TASK gives oxygen at an interstitial site near the junction of monoclinic-phase ZrO2(001) and amorphous SiO2 (2.4 Å into the monoclinic ZrO2 from interface 1, bonded to 1 O at charge +2, bonded to 1 Si + 1 Zr at charge -2) (remark: one site in one model; includes a wider rearrangement of the stack; the defect moves or rebonds away from this site; not converged with the cell's size; its depth differs with its charge; the same calculation in HSE06 missed its lab check) a trap level E_t(+2/0) above E_V of monoclinic ZrO2 of 2.29 eV.